Computed values

| crystal | space group | case | method | remark | result |
|---|---|---|---|---|---|
| alpha-Al<sub>2</sub>O<sub>3</sub> | R-3c, rhombohedral | hafnium-for-aluminum substitution paired with an yttrium-for-aluminum substitution, charge +1 | r2SCAN meta-GGA | such values missed their lab check, which had only other elements | initial-state Al 2p core-level binding-energy shift relative to the perfect crystal, averaged over 3 atoms 3.0 Å from the defect center 0.45 eV |
| antipolar orthorhombic Pbca Hf<sub>0.5</sub>Zr<sub>0.5</sub>O<sub>2</sub> with an erbium cation fraction of 6.25% and a compensating oxygen-vacancy concentration of 1.56% of O sites | - | clamped to the polar phase's (111) plane at -2% biaxial strain, in its own lowest orientation, one quasi-random Hf15Zr15Er2O63 cell | r²SCAN+rVV10 | - | CN_eff(O) 3.4; average first-shell bond length of O 2.128 angstrom |
| tetragonal NbAs | I4<sub>1</sub>md, tetragonal | unsupported (112) film with a thickness of 0.68 nm, made, 6 atomic layers, unlike faces with the top one Nb-terminated, with 3.2 O atoms/nm² adsorbed in an ordered layer on the top face, 300 K, current along [11-1] | r2SCAN meta-GGA | not checked against measurements; magnetic here, unlike the bulk, perhaps spuriously; functionals differ widely on its moments; very sensitive to the Fermi level | ballistic conductance per unit width 0.327 G₀/nm; ballistic conductance per unit cross-sectional area 0.0373 ×10¹⁵ S/m²; conductance per unit cross section relative to bulk in the ballistic limit 1.26; fraction of bulk conductivity at the same constant scattering time 0.783; percentage of ballistic conductance carried by majority-spin electrons 79 % |
| reaction Co(acac)2* → Co(acac)* + acac* on Si-terminated CoSi2(111) precovered with 2.7 acac per nm² | - | 1.49 nm² cell, acac: acetylacetonate | harmonic transition-state theory on rev-vdW-DF2 | this method missed its lab check on clean surfaces' barriers; an adsorbed state may be short-lived; the barrier may be far too high, as the path may not begin at the reactant's lowest pose; the layer rearranges into a higher form than its reference, and a lower one may exist; the search may have missed a lower arrangement of the layer; may be too fast, as any rise to the separated fragments isn't counted | log10(k<sub>f</sub>/s⁻¹) at 200 °C -6.5; log10(k<sub>f</sub>/s⁻¹) at 300 °C -3.6; log10(k<sub>f</sub>/s⁻¹) at 400 °C -1.5 |
| an extra Co atom in amorphous SiO2 with one OH group to six Si | - | charge +2, Fermi level at mid-gap, mean over cells' lowest sites | r2SCAN meta-GGA | not checked against measurements; the glass is a bond-switching model | solution energy referenced to bulk Co 3.03 eV; solution energy relative to a free Co atom -1.59 eV |
| uncoated MgO(100) substrate | - | ordered monolayer of the carboxylic acid C9H18O2 (R-COOH → RCOO* + H*, R = octyl, H* on a surface anion), 3.25 molecules per nm², 2 per cell | optB88-vdW on rev-vdW-DF2 geometries | this kind of calculation missed its lab check; such changes were mostly too negative | ΔWF upon coating (vacuum-level offset, band bending not included) 0.70 eV |
| reaction of aqueous HF<sub>2</sub>⁻ with Si(SiH<sub>3</sub>)<sub>3</sub>-Cl (a cluster model of Si after halogen etching) that breaks the Si-Cl bond | - | 2 further explicit waters, etchant at 1 mol/L, associative path | LC-ωPBE-D3(BJ)/SMD//B3LYP-D4 | this method missed its lab check; rough, as its top isn't a saddle | Δ‡G at 25 °C (greatest increase from the reactants or any preceding local minimum) 24.2 kJ mol⁻¹; log10 k (Eyring, per bond, k in s⁻¹, 25 °C, 1 M etchant) 8.5 |
| Rh2Si | Pnma | Co2Si-type structure, axes b < a < c, in tension along [001], other stresses relaxed | r2SCAN meta-GGA | - | lateral strain in the [100] direction at 1% elongation -0.7 %; lateral strain in the [100] direction at 2.5% elongation -1.7 %; lateral strain in the [100] direction at 5% elongation -2.9 %; lateral strain in the [100] direction at 7.5% elongation -3.7 %; lateral strain in the [100] direction at 10% elongation -4.3 %; lateral strain in the [100] direction at 12.5% elongation -4.6 % |
| wurtzite GaN | P63mc | Mn on Ga's site, charge +1, spin 3/2, about Cs symmetry, nucleus: Ga with 4 N at 1.93 to 2.00 Å, 3.2 Å from the atom with the most spin, mean of 2 alike | HSE06 hybrid DFT | the isotropic part lacks core polarization | Fermi contact term for ⁶⁹Ga 21.9 MHz; b(⁶⁹Ga) (axial hf term, A∥ = a + 2b) 1.48 MHz |
| RuSi | Pm-3m | dissolved Sn, rich limits set by the pure elements or spontaneous vacancies, ignoring other compounds | r2SCAN meta-GGA | this method missed its lab check; may not be converged with the cell's size; this route is in doubt | equilibrium E<sub>a</sub> for Ru-vacancy-assisted diffusion from the ground-state site, Ru-rich 7.07 eV; Q (V_Ru mechanism, equilibrium, Si-rich, from the most stable site) 6.26 eV |
| reaction MoH2(EtCp)2* → MoH(EtCp)2* + H* on Mo(110) precovered with 9.1 O per nm² | - | 1.75 nm² cell | RPBE//rev-vdW-DF2 | an adsorbate's ring lies on the surface, and has nearly left its metal | barrier height from the adsorbed reactant to the transition state 0.33 eV |
| the reaction NiH(tmeda)Cl* + H* → Ni(tmeda)Cl* + H2* on Al-terminated NiAl(100) | - | tmeda: tetramethylethylenediamine | optB88-vdW//rev-vdW-DF2 | the same calculation in rev-vdW-DF2 missed its lab check; the saddle has no imaginary mode on a rigid slab | E<sub>act</sub> vs. separately adsorbed reactants 1.68 eV |